missing oxygen atom in a low-density amorphous InGaZnO₄ network of 5.53 g/cm³ was studied in HSE06 (relaxed in HSE06) (remark: a learned potential made the glass; not checked against measurements; the RPA puts such levels lower in energy), where its spread (σ) between samples of the ε(+2/0) level, each charge at its own most stable site equals 0.11 eV.
interstitial H in amorphous In-Ga-Zn oxide (In:Ga:Zn = 2:1:2) was studied in hybrid DFT (HSE06) (remark: a learned potential made the glass; not checked against measurements; the RPA puts such levels lower in energy), where its between-sample standard deviation of the +1/-1 thermodynamic transition level, with each charge state at its energetically most favorable site and the -1 state restricted to the hydride equals 0.06 eV.
interstitial H in amorphous In-Ga-Zn oxide (In:Ga:Zn = 10:1:1) was studied in HSE06 (relaxed in HSE06) (remark: a learned potential made the glass; not checked against measurements; the RPA puts such levels lower in energy; some of its traps are shallow in r2SCAN, and may ionise in a larger cell), where its spread (σ) between samples of the ε(+1/-1) level, each charge at its own most stable site equals 0.12 eV.